DFT results

| Crystal | Space group | Theory | Result |
|---|---|---|---|
| La₂Ni₄Ge₃Sb | P4mm | DFT (r2SCAN) | volume-specific absorption cross-section σ_abs/V of a small sphere in H₂O (400–700 nm) 19 μm²/μm³; volume-specific absorption cross-section σ_abs/V of a small sphere in H₂O (700–1350 nm) 8.9 μm²/μm³ |
| RhIr2O6 | P321 | DFT (r2SCAN) | number of electrons in occupied 4d states per Rh atom 7.1; occupied Rh 4d band center relative to the Fermi level -3.22 eV; number of electrons in occupied 5d states per Ir atom 6.7; occupied Ir 5d band center relative to the Fermi level -3.78 eV; number of electrons in occupied 2p states per O atom 4.8; occupied O 2p band center relative to the Fermi level -5.10 eV |
| BaMg2BiSb | P3m1 | r2SCAN+rVV10 | enthalpy of formation -0.87 eV atom⁻¹ |
| Sr₂Au₄Zn₃Ge | P4̄m2 | DFT (r2SCAN) | real part of the dielectric function at 633 nm -17; imaginary relative permittivity (2nk) at 633 nm 20 |
| CsK₃Na₈ | P3m1 | DFT (r2SCAN) | number of electrons in occupied 5p states per Cs atom 6.0; occupied Cs 5p band center relative to the Fermi level -10.75 eV; number of electrons in occupied 3p states per K atom 6.0; occupied K 3p band center relative to the Fermi level -16.08 eV |
| Tb(SO₄)F·H₂O | P2₁/c | DFT (r2SCAN) | energy spacing of the two uppermost valence bands 0.00 eV |
| Fe₃Pd₈ | C2/m | DFT (r2SCAN) | stiffness coefficient c11 259 GPa; stiffness coefficient c12 171 GPa; stiffness coefficient c13 121 GPa; stiffness coefficient c22 224 GPa; stiffness coefficient c23 163 GPa; stiffness coefficient c33 261 GPa |
| Ba₃ScBi₃ | Cmce | r2SCAN+rVV10 shifted to the HSE06 gap | long-wavelength index of refraction 3.04; optical dielectric constant 9.23; real refractive index (589 nm) 3.65; optical birefringence (λ → ∞) 0.135; birefringence value (Δn) at λ = 589 nm 0.426; photon energy at which the direct absorption coefficient reaches 1 μm⁻¹ 1.40 eV |